Simulation summary

tetragonal Th2AsO2I (P4mm) by DFT-PBEsol -> bulk modulus B0 43 GPa